DFT results

Formula & Symmetry & Case & Method & Remark & Result \\
\hline
Na₃Ir(NO₂)₆ & R3̄m, #166 & holes & r²SCAN+SOC & - & (PF/τ)_max (300 K) 16 ×10¹⁰ W/(m K² s); (PF/τ)_max (600 K) 20 ×10¹⁰ W/(m K² s); (PF/τ)_max (900 K) 20 ×10¹⁰ W/(m K² s) \\
Zr₂TiO₆ & P4₂/mnm, #136 & electron transport & r²SCAN+SOC & - & (PF/τ)_max (300 K) 26 ×10¹⁰ W/(m K² s); (PF/τ)_max (600 K) 36 ×10¹⁰ W/(m K² s); (PF/τ)_max (900 K) 34 ×10¹⁰ W/(m K² s) \\
CaSn₂O₃ & Pnma, #62 & holes & r²SCAN+SOC & - & (PF/τ)_max (300 K) 12 ×10¹⁰ W/(m K² s); (PF/τ)_max (600 K) 26 ×10¹⁰ W/(m K² s); (PF/τ)_max (900 K) 36 ×10¹⁰ W/(m K² s) \\
ZnSnSbAs & R3m, #160 & electron transport & r²SCAN+SOC & The undoped crystal's own electrons and holes change the coefficient by 10 μV/K or more up to 10¹⁹ per cm³ at 300 K, up to 10¹⁹ at 600 K and up to 10²⁰ at 900 K, and the second set's often at heavier doping and lower temperature too. Those values hang on the overlap, and on giving electrons and holes the same relaxation time. r2SCAN can close a real gap. HSE06 gives these bands a gap of 0.24 eV & peak thermoelectric power factor per relaxation time at 900 K for a thermopower magnitude of 100 μV/K or more 37 ×10¹⁰ W/(m K² s) \\
NaSbF₆ & Fm3̄m, #225 & holes & r²SCAN+SOC & The holes are so heavy that they may hop rather than move in bands, which the calculation assumes & (PF/τ)_max (300 K) 21 ×10¹⁰ W/(m K² s); (PF/τ)_max (600 K) 20 ×10¹⁰ W/(m K² s); (PF/τ)_max (900 K) 17 ×10¹⁰ W/(m K² s) \\
BiAsTe₃ & P2₁/m, #11 & holes & HSE06+SOC & - & (PF/τ)_max (300 K) 18 ×10¹⁰ W/(m K² s); (PF/τ)_max (600 K) 33 ×10¹⁰ W/(m K² s); (PF/τ)_max (900 K) 40 ×10¹⁰ W/(m K² s) \\
phenacite-type Ge₃N₄ & - & holes & HSE06+SOC & - & (PF/τ)_max (300 K) 16 ×10¹⁰ W/(m K² s); (PF/τ)_max (600 K) 31 ×10¹⁰ W/(m K² s); (PF/τ)_max (900 K) 40 ×10¹⁰ W/(m K² s) \\
IrSb₃ & Im3̄, #204 & electron transport & HSE06+SOC & - & (PF/τ)_max (300 K) 18 ×10¹⁰ W/(m K² s); (PF/τ)_max (600 K) 33 ×10¹⁰ W/(m K² s); (PF/τ)_max (900 K) 49 ×10¹⁰ W/(m K² s) \\
La₂ZnTi₂O₈ & P4̄m2, #115 & electron transport & HSE06+SOC & - & (PF/τ)_max (300 K) 9.2 ×10¹⁰ W/(m K² s); (PF/τ)_max (600 K) 18 ×10¹⁰ W/(m K² s); (PF/τ)_max (900 K) 26 ×10¹⁰ W/(m K² s) \\
Sb₄Se₃ & R3̄m, #166 & electron transport & HSE06+SOC & - & (PF/τ)_max (300 K) 18 ×10¹⁰ W/(m K² s); (PF/τ)_max (600 K) 46 ×10¹⁰ W/(m K² s); (PF/τ)_max (900 K) 63 ×10¹⁰ W/(m K² s) \\
LuMoO₄Cl & P1̄, #2 & electron transport & HSE06+SOC & - & (PF/τ)_max (300 K) 5.3 ×10¹⁰ W/(m K² s); (PF/τ)_max (600 K) 12 ×10¹⁰ W/(m K² s); (PF/τ)_max (900 K) 16 ×10¹⁰ W/(m K² s) \\
BaZnV₂O₇ & P2₁/c, #14 & electron transport & HSE06+SOC & The electrons are so heavy that they may hop rather than move in bands, which the calculation assumes & (PF/τ)_max (300 K) 12 ×10¹⁰ W/(m K² s); (PF/τ)_max (600 K) 13 ×10¹⁰ W/(m K² s); (PF/τ)_max (900 K) 11 ×10¹⁰ W/(m K² s) \\
BaSrMg₂F₈ & I4̄, #82 & holes & r²SCAN+SOC & The holes are so heavy that they may hop rather than move in bands, which the calculation assumes & (PF/τ)_max (300 K) 9.5 ×10¹⁰ W/(m K² s); (PF/τ)_max (600 K) 9.5 ×10¹⁰ W/(m K² s); (PF/τ)_max (900 K) 8.8 ×10¹⁰ W/(m K² s) \\
MgHgSn₂As₄ & I4̄, #82 & electron transport & r²SCAN+SOC & The undoped crystal's own electrons and holes change the coefficient by 10 μV/K or more up to 10¹⁸ per cm³ at 600 K and up to 10¹⁸ at 900 K, and the second set's often at heavier doping and lower temperature too. Those values hang on the gap, and on giving electrons and holes the same relaxation time. r2SCAN usually makes a gap too narrow. HSE06 gives these bands a gap of 0.41 eV & (PF/τ)_max (300 K) 0.46 ×10¹⁰ W/(m K² s); (PF/τ)_max (600 K) 1.7 ×10¹⁰ W/(m K² s); (PF/τ)_max (900 K) 4.1 ×10¹⁰ W/(m K² s) \\
BiInTe & Pnma, #62 & electron transport & r²SCAN+SOC & The undoped crystal's own electrons and holes change the coefficient by 10 μV/K or more up to 10¹⁹ per cm³ at 600 K and up to 10¹⁹ at 900 K, and the second set's often at heavier doping and lower temperature too. Those values hang on the gap, and on giving electrons and holes the same relaxation time. r2SCAN usually makes a gap too narrow. HSE06 gives these bands a gap of 0.37 eV & peak thermoelectric power factor per relaxation time at room temperature for a thermopower magnitude of 100 μV/K or more 5.7 ×10¹⁰ W/(m K² s); peak thermoelectric power factor per relaxation time at 600 K for a thermopower magnitude of 100 μV/K or more 24 ×10¹⁰ W/(m K² s) \\
Ba₃Se₂S & Immm, #71 & holes & r²SCAN+SOC & - & peak thermoelectric power factor per relaxation time at room temperature for a thermopower magnitude of 100 μV/K or more 20 ×10¹⁰ W/(m K² s) \\
Ga2AlAsTe3 & Cm & electrons & HSE06+SOC & - & peak thermoelectric power factor per relaxation time at room temperature for a thermopower magnitude of 100 μV/K or more 9.7 ×10¹⁰ W/(m K² s) \\
PdP₂ & C2/c, #15 & holes & r²SCAN+SOC & The undoped crystal's own electrons and holes change the coefficient by 10 μV/K or more up to 10¹⁸ per cm³ at 600 K and up to 10¹⁹ at 900 K, and the second set's often at heavier doping and lower temperature too. Those values, of which some even have their sign reversed, hang on the gap, and on giving electrons and holes the same relaxation time. r2SCAN usually makes a gap too narrow. HSE06 gives these bands a gap of 0.99 eV & (PF/τ)_max (300 K) 27 ×10¹⁰ W/(m K² s); (PF/τ)_max (600 K) 66 ×10¹⁰ W/(m K² s); (PF/τ)_max (900 K) 96 ×10¹⁰ W/(m K² s) \\
HfFeIrAl & F4̄3m, #216 & holes & r²SCAN+SOC & The undoped crystal's own electrons and holes change the coefficient by 10 μV/K or more up to 10¹⁹ per cm³ at 600 K and up to 10²⁰ at 900 K, and the second set's often at heavier doping and lower temperature too. Those values hang on the gap, and on giving electrons and holes the same relaxation time. HSE06 gives these bands a gap of 1.40 eV & peak thermoelectric power factor per relaxation time at room temperature for a thermopower magnitude of 100 μV/K or more 4.9 ×10¹⁰ W/(m K² s); peak thermoelectric power factor per relaxation time at 600 K for a thermopower magnitude of 100 μV/K or more 18 ×10¹⁰ W/(m K² s) \\
KLaGeS₄ & P2₁, #4 & electron transport & HSE06+SOC & - & (PF/τ)_max (300 K) 6.8 ×10¹⁰ W/(m K² s); (PF/τ)_max (600 K) 14 ×10¹⁰ W/(m K² s); (PF/τ)_max (900 K) 19 ×10¹⁰ W/(m K² s) \\
ThPtSn & F4̄3m, #216 & electron transport & r²SCAN+SOC & The undoped crystal's own electrons and holes change the coefficient by 10 μV/K or more up to 10¹⁸ per cm³ at 600 K and up to 10¹⁹ at 900 K, and the second set's often at heavier doping and lower temperature too. Those values hang on the gap, and on giving electrons and holes the same relaxation time. HSE06 gives these bands a gap of 0.95 eV & (PF/τ)_max (300 K) 29 ×10¹⁰ W/(m K² s); (PF/τ)_max (600 K) 85 ×10¹⁰ W/(m K² s); (PF/τ)_max (900 K) 130 ×10¹⁰ W/(m K² s) \\
LuBi₃O₆ & R3̄, #148 & holes & r²SCAN+SOC & - & (PF/τ)_max (300 K) 13 ×10¹⁰ W/(m K² s); (PF/τ)_max (600 K) 15 ×10¹⁰ W/(m K² s); (PF/τ)_max (900 K) 16 ×10¹⁰ W/(m K² s) \\
sulfoapatite Ba₁₀(PO₄)₆S & - & holes & HSE06+SOC & The holes are so heavy that they may hop rather than move in bands, which the calculation assumes & (PF/τ)_max (300 K) 1.9 ×10¹⁰ W/(m K² s); (PF/τ)_max (600 K) 1.2 ×10¹⁰ W/(m K² s); (PF/τ)_max (900 K) 0.83 ×10¹⁰ W/(m K² s) \\
NZP-type BaTi₄(PO₄)₆ & - & electron transport & HSE06+SOC & The electrons are so heavy that they may hop rather than move in bands, which the calculation assumes & (PF/τ)_max (300 K) 2.8 ×10¹⁰ W/(m K² s); (PF/τ)_max (600 K) 3.4 ×10¹⁰ W/(m K² s); (PF/τ)_max (900 K) 3.5 ×10¹⁰ W/(m K² s) \\